compound, symmetry, system, functional, result, lab value
Sn2La2O7 pyrochlore, -, "substitutional Re impurity at the Sn site, 1 in 8", DD-r2SCANH, calculated largest energy gap near the Fermi level 3.438 eV; calculated E_LUMO − E_HOMO 3.438 eV; total spin moment per cell 3 μB, "undoped Sn2La2O7 (pyrochlore, Fd-3m): band gap 4.3 eV"
Lu2CaPo4, #10, "neutral Lu vacancy (site 2 of 2), 28-atom cell, from the pure elements", GGA-PBEsol, E_f 3.96 eV, -
FrAt, #221, -, DD-RSH-CAM, calculated largest energy gap near the Fermi level 4.385 eV; calculated E_LUMO − E_HOMO 4.385 eV, -
Y6CSe5, C2/m, -, GGA-PBEsol, bulk modulus 86 GPa, -
ScIn2AlN4, R3m, -, WC, calculated electronic band gap 1.49 eV, -
orthorhombic BaSi2, Pnma, "Cs substituting for Ba (11-fold site), 6.25% Cs", optB88-vdW, calculated largest energy gap near the Fermi level 0.911 eV; calculated E_LUMO − E_HOMO 0.000 eV, "undoped BaSi2 (orthorhombic BaSi2 type, Pnma): band gap 1.3 eV (300 K, indirect)"
AlCuPt2, #139, -, M06-SX, density of electronic states g(E) within roughly 0.4 eV on either side of the Fermi level 0.162 states/eV per atom, -
ordered Ga0.6Al0.4P0.2As0.8, #1, "neutral Al antisite on the As site (site 4 of 4), 30-atom cell", HSE, calculated largest energy gap near the Fermi level 1.086 eV; calculated E_LUMO − E_HOMO 0.000 eV, -